Calculated properties

At the r2SCAN+D3(BJ)-ATM level, Ag6Al (space group C2/m) shows a cell volume per atom of 17 Å3/atom.
According to DFT-r2SCAN, Pt5Ru3 (space group P4/mmm) has a cell volume per atom of 15 Å3/atom.